DFT results

- amorphous Ta2O5 with 4.7 OH/nm², MoCl5 adsorbed on a full inhibitor layer of butanethiol (bound by BuSH + OH* → C4H9S* + H2O; 3.1 per nm²), less one molecule per cell,, 1.27 nm² cell: rev-vdW-DF2//r2SCAN+rVV10 (remark: not checked against measurements; one patch of a glass that a learned potential made; the slab has a lower form) energy of molecular adsorption, with negative values meaning bound -1.38 eV
- amorphous HfO2 with 6.7 OH/nm², reaction O-H* + HfCpCl3 → O-Hf(C5H5)Cl2* + HCl (HfCpCl3 = trichloro(cyclopentadienyl)hafnium) at a full inhibitor layer of acetylacetone (enol) (bound by Hacac + OH* → C5H7O2* + H2O; 3.3 per nm²), 1.19 nm² cell, gas at 10 Pa: transition-state theory on r2SCAN+rVV10 (remark: not checked against measurements; a surface atom is drawn up, over an unknown barrier; an unconfirmed saddle; one patch of a glass that a learned potential made; with estimated vibrations) log10(net TOF / s⁻¹) at 150 °C, without competing reactions -23.0, log10(net TOF / s⁻¹) at 250 °C, without competing reactions -19.2, log10(net TOF / s⁻¹) at 350 °C, without competing reactions -16.5
- pristine TiN(100), reaction [C4H10Si]H* + Ru(EtCp)2 → [C4H10Si]Ru(EtCp)* + EtCpH (Ru(EtCp)2 = bis(ethylcyclopentadienyl)ruthenium) at a full inhibitor layer of butylsilane (bound by SiH3(nBu) → SiC4H11* + ½ H2; 5.6 per nm²), 1.78 nm² cell: r2SCAN+rVV10 (remark: not checked against measurements; from a constrained structure, not a true saddle; other bonds change too) transition-state energy relative to the separated reactants 7.23 eV, ΔE‡ (from the adsorbed state) 7.71 eV
- bare Cu(111), reaction CoCp(CO)2 → Co(C5H5)(CO)* + CO* (CoCp(CO)2 = dicarbonyl(cyclopentadienyl)cobalt) at a full inhibitor layer of acetic acid (bound by AcOH → C2H3O2* + ½ H2; 6.7 per nm²), less one molecule per cell,, 1.48 nm² cell: rev-vdW-DF2//r2SCAN+rVV10 (remark: not checked against measurements; the inhibitors move aside, over an unknown barrier) transition-state energy relative to the separated reactants 1.46 eV, ΔE‡ (from the adsorbed state) 2.01 eV, ΔE‡ shift of the TS level by the inhibitor (inhibited − uninhibited, best site on each) 2.06 eV, E(adsorbed products) − E(separated reactants) 1.08 eV
- pristine Ru(0001), reaction C2F3O2* + H2 → CF3COOH + H* at a full inhibitor layer of CF3COOH (bound by CF3COOH → C2O2F3* + ½ H2; 6.3 per nm²), 1.57 nm² cell, gas at 10 Pa: transition-state theory on r2SCAN+rVV10 (remark: this method missed its lab check on layers' densities and losses; the loss may only thin the layer) log10(net TOF / s⁻¹) at 150 °C, without competing reactions -1.3, log10(net TOF / s⁻¹) at 250 °C, without competing reactions -0.6, log10(net TOF / s⁻¹) at 350 °C, without competing reactions -0.1, log10(net TOF / s⁻¹) at 450 °C, without competing reactions 0.2
- amorphous MoO3 with an OH density of 4.1 nm⁻², as a model of native Mo oxide, MoO2Cl2 adsorbed on a full inhibitor layer of ethanol (bound by EtOH + OH* → C2H5O* + H2O; 3.4 per nm²), 1.46 nm² cell: r2SCAN+rVV10 (remark: one patch of a glass that a learned potential made) d(Mo_ads–O_surf), shortest 2.34 Å, z(Mo, precursor) − z(top heavy atom, undisturbed layer) -0.6 Å, net Bader charge of the adsorbed molecule -0.03 e
- pristine W(110), reaction [C2H6N]* + WF6 → F* + [C2H6N]WF5 at a full inhibitor layer of bis(dimethylamino)dimethylsilane (bound by SiMe2(NMe2)2 → SiC4H12N* + C2H6N*; 1.3 per nm²), 1.48 nm² cell: rev-vdW-DF2//r2SCAN+rVV10 (remark: not checked against measurements; a lower path may exist; an unconfirmed saddle; other bonds change too) transition-state energy relative to the separated reactants -0.28 eV, ΔE‡ (from the adsorbed state) 0.25 eV
- amorphous Al2O3 with a surface F density of 7.2 nm⁻², reaction RuCp2 → Ru(C5H5)* + C5H5* (RuCp2 = bis(cyclopentadienyl)ruthenium), 1.11 nm² cell, gas at 10 Pa: transition-state theory on ωB97M-V//r2SCAN+rVV10 (remark: r2SCAN+rVV10 missed its lab check on sticking probabilities; a lower path may exist; a structure isn't fully relaxed; one patch of a glass that a learned potential made; the product can fall back, so it assumes a further step that takes 1 s; the slab has a lower form) log10(net TOF / s⁻¹) at 150 °C, without competing reactions -34.3, log10(net TOF / s⁻¹) at 250 °C, without competing reactions -30.2, log10(net TOF / s⁻¹) at 350 °C, without competing reactions -27.4, log10(net TOF / s⁻¹) at 450 °C, without competing reactions -25.3
- native cobalt oxide, modelled as wurtzite CoO(0001) with 5.7 bridging OH/nm², reaction O-H* + Mo(NtBu)2(NMe2)2 → O-Mo(NtBu)(NHtBu)(NMe2)2* (Mo(NtBu)2(NMe2)2 = bis(tert-butylimido)bis(dimethylamido)molybdenum), 1.40 nm² cell, gas at 10 Pa: transition-state theory on rev-vdW-DF2//r2SCAN+rVV10 (remark: this method missed its lab check on sticking probabilities; this method nearly closes the oxide's gap; with estimated vibrations) log10 of the first-order rate constant for reaction of the adsorbed species, in s⁻¹, at 250 °C 10.5
- pristine Co(0001), reaction MoCl5 → MoCl4* + Cl* at a full inhibitor layer of butanethiol (bound by BuSH → C4H9S* + ½ H2; 6.1 per nm²), 1.47 nm² cell, gas at 10 Pa: transition-state theory on optB88-vdW//r2SCAN+rVV10 (remark: not checked against measurements; a surface atom is drawn up, over an unknown barrier; from a constrained structure, not a true saddle; the adsorbed precursor is ionized, so this holds only at about one per cell; with estimated vibrations) log10 of the first-order rate constant for reaction of the adsorbed species, in s⁻¹, at 400 °C -11.7
- amorphous InGaZnO4 with 6.9 OH/nm², tricarbonyl(2,3-dimethylbutadiene)ruthenium adsorbed, 1.16 nm² cell: transition-state theory on HSE06-D3(BJ)//r2SCAN+rVV10 (remark: not checked against measurements; one patch of a glass that a learned potential made; the slab has a lower form) Arrhenius activation energy for molecular desorption (250 °C) 0.85 eV, log10 of the molecular desorption rate constant in s⁻¹ at 150 °C 7.9, log10 of the molecular desorption rate constant in s⁻¹ at 250 °C 9.8, log10 of the molecular desorption rate constant in s⁻¹ at 350 °C 11.1, log10 of the molecular desorption rate constant in s⁻¹ at 450 °C 12.0
- Si0.5Ge0.5(100) terminated with OH on the Si atom and H on the Ge atom of every dimer, on alternate sides of the row, reaction O-H* + MoCl5 → O-MoCl4* + HCl at a full inhibitor layer of (dimethylamino)trimethylsilane (bound by SiMe3(NMe2) + H* → SiC3H9* + C2H7N; 3.3 per nm²), less one molecule per cell,, 1.22 nm² cell, gas at 10 Pa: transition-state theory on HSE06-D3(BJ)//r2SCAN+rVV10 (remark: not checked against measurements; an electron may have moved between the precursor and the surface; its electronic state is in doubt; one random arrangement of the alloy; with estimated vibrations) log10(net TOF / s⁻¹) at 250 °C, without competing reactions 1.3, log10(net TOF / s⁻¹) at 400 °C, without competing reactions 0.8, log10(net TOF / s⁻¹) at 550 °C, without competing reactions 0.5
- amorphous RuO2 film on Ru(0001) bearing 3.8 OH/nm² (model of the native oxide on Ru), bis(ethylcyclopentadienyl)ruthenium adsorbed on a full inhibitor layer of butylphosphonic acid (bound by BuPO3H2 + OH* → PC4H10O3* + H2O; 3.8 per nm²), 1.57 nm² cell, gas at 10 Pa: transition-state theory on r2SCAN+rVV10 (remark: not checked against measurements; one patch of a glass that a learned potential made; with estimated vibrations) lg θ_eq for molecular adsorption at 250 °C, with no reactions considered -6.3
- hydroxylated hexagonal La2O3(0001) (10.0 OH/nm²), tricarbonyl(trimethylenemethane)ruthenium adsorbed on a full inhibitor layer of butanethiol (bound by BuSH + OH* → C4H9S* + H2O; 5.8 per nm²), less one molecule per cell,, 1.20 nm² cell, gas at 10 Pa: transition-state theory on optB88-vdW//r2SCAN+rVV10 (remark: not checked against measurements; the slab has a lower form; the surface has many forms, and lower ones may exist; with estimated vibrations) lg θ_eq for molecular adsorption at 250 °C, with no reactions considered -6.2
- pristine Mo(110), reaction Si(OH)(OtBu)3 → Si(OtBu)3* + OH* (Si(OH)(OtBu)3 = tris(tert-butoxy)(hydroxy)silane) at a full inhibitor layer of aniline (bound by aniline → C6H6N* + ½ H2; 2.6 per nm²), less one molecule per cell,, 1.54 nm² cell, gas at 10 Pa: transition-state theory on r2SCAN+rVV10 (remark: not checked against measurements; from a constrained structure, not a true saddle; with estimated vibrations) log10(A / s⁻¹) for the reaction from the adsorbed state at 250 °C 12.2, log10 of the first-order rate constant for reaction of the adsorbed species, in s⁻¹, at 250 °C -3.4
- Si(100)-(2×1), with one Cl on each dimer atom, tetrakis(ethylmethylamido)hafnium adsorbed, 1.18 nm² cell, gas at 10 Pa: transition-state theory on r2SCAN+rVV10 (remark: not checked against measurements; an electron probably moves on adsorption; crowded by its periodic images) lg θ_eq for molecular adsorption at 250 °C, with no reactions considered -8.9